Simulation summary

When TiSi2 (C54) (113) twin boundary (with a the shortest axis and c the longest) is calculated with r2SCAN + Landauer transport (remark: this method missed its lab check on pure metals' clean boundaries), the areal resistance is 1.67 fΩ m², the mean reflection coefficient for electrons is 50.0 % and the area-normalized Landauer conductance is 0.3001 ×10¹⁵ S/m².

When the Σ3 (110) twist grain boundary in L12 Al3Sc is calculated with LAK + Landauer transport (remark: the same calculation in r2SCAN missed its lab check on pure metals' clean boundaries), the areal resistance is 2.23 fΩ m², the mean reflection coefficient for electrons is 56.0 % and the area-normalized Landauer conductance is 0.2508 ×10¹⁵ S/m².

When the fcc Ir(111) / Ti-terminated C49 TiSi2(010) junction (stacking from bottom to top, 12:6 coincidence cell, strain ≤ 2.1%, close-packed rows rotated by 14° from one crystal to the next) is calculated with PBEsol + spin-orbit coupling + Landauer transport (remark: the same calculation in r2SCAN missed its lab check on sharp joins of pure metals; an idealized interface; may not be converged), the areal resistance is 6.99 fΩ m², the mean electron reflection probability for incidence from the lower Ir is 94.2 %, the mean backscattering probability for electrons from the upper TiSi2 is 53.4 % and the area-normalized Landauer conductance is 0.1056 ×10¹⁵ S/m².

When the Σ67 (972)[-111] symmetric tilt grain boundary in bcc W is calculated with LAK + Landauer transport (remark: the same calculation in r2SCAN missed its lab check), the areal resistance is 1.59 fΩ m², the mean reflection coefficient for electrons is 53.2 % and the area-normalized Landauer conductance is 0.3347 ×10¹⁵ S/m².

When the Σ53 (6-41)[11-2] symmetric tilt grain boundary in CsCl-type RhAl is calculated with LAK + Landauer transport (remark: the same calculation in r2SCAN missed its lab check on pure metals' clean boundaries), the areal resistance is 3.77 fΩ m², the mean reflection coefficient for electrons is 60.8 % and the area-normalized Landauer conductance is 0.1611 ×10¹⁵ S/m².

When the Σ13 (320)[001] symmetric tilt grain boundary in bcc Nb is calculated with PBEsol + Landauer transport (remark: the same calculation in r2SCAN missed its lab check), the areal resistance is 0.488 fΩ m², the mean reflection coefficient for electrons is 48.1 % and the area-normalized Landauer conductance is 0.9864 ×10¹⁵ S/m².

When the Al-terminated θ-CuAl2(110) / MnP-type NiSi(010) junction (stacking from bottom to top, 4:3 coincidence cell, strain ≤ 2.5%, close-packed rows rotated by 13° from one crystal to the next) is calculated with PBEsol + Landauer transport (remark: the same calculation in r2SCAN missed its lab check on sharp joins of pure metals; an idealized interface; may not be converged), the areal resistance is 1.68 fΩ m², the average reflected fraction of electrons incident from the lower CuAl2 crystal is 65.2 %, the mean backscattering probability for electrons from the upper NiSi is 42.5 % and the area-normalized Landauer conductance is 0.3208 ×10¹⁵ S/m².

When the (30-32)[1-210] symmetric tilt grain boundary of hcp Re is calculated with r2SCAN + Landauer transport (remark: this method missed its lab check; may not be converged), the areal resistance is 1.12 fΩ m², the mean reflection coefficient for electrons is 56.6 % and the area-normalized Landauer conductance is 0.5065 ×10¹⁵ S/m².

We ran PBEsol + Landauer transport on the C54 TiSi2(001) / about 10 Å of melt-quenched TiN / C54 TiSi2(001) junction (the lowest in energy of 3 small samples, listed from the bottom up, close-packed rows parallel, with a the shortest axis and c the longest) (remark: the same calculation in r2SCAN missed its lab check on sharp joins of pure metals; a learned potential made the glass) and found that its areal resistance is 5.73 fΩ m², its mean reflection coefficient for electrons is 75.5 % and its area-normalized Landauer conductance is 0.1318 ×10¹⁵ S/m².

When the Σ31 (651)[-111] symmetric tilt grain boundary in fcc Ir is calculated with LAK + Landauer transport (remark: the same calculation in r2SCAN missed its lab check), the areal resistance is 0.541 fΩ m², the mean reflection coefficient for electrons is 51.7 % and the area-normalized Landauer conductance is 0.9567 ×10¹⁵ S/m².

We ran PBEsol + Landauer transport on the (30-31) twin boundary in WC-type WC (remark: the same calculation in r2SCAN missed its lab check on pure metals' clean boundaries) and found that its areal resistance is 16.2 fΩ m², its mean reflection coefficient for electrons is 83.1 % and its area-normalized Landauer conductance is 0.05120 ×10¹⁵ S/m².

When the hcp Ru(0001) / 14.3 O atoms per nm² / CsCl-type RuAl(110) junction (listed from the bottom up, matched at 15:8 surface cells, strained by up to 2%, close-packed rows parallel) is calculated with r2SCAN + Landauer transport (remark: this method missed its lab check on sharp joins of pure metals; an idealized interface; may not be converged; it has moments that may be an artifact; a lower structure may exist), the areal resistance is 2.39 fΩ m², the mean electron reflection probability for incidence from the lower Ru is 80.4 %, the mean backscattering probability for electrons from the upper RuAl is 75.9 % and the area-normalized Landauer conductance is 0.3263 ×10¹⁵ S/m².